- Cl6Cs2Te (space group #225), molybdenum atom occupying a tellurium lattice site, 1 in 4: LDA unit-cell parameter a 10.04 Å, average distance from the impurity site to the 6 nearest atoms 2.360 Å, relative change in mean atomic volume -1.448 %
- ordered Ga0.5Al0.5N(11-20) surface (space group #156), 4.7 Å film: vdW-DF E_vac − E_CBM 3.80 eV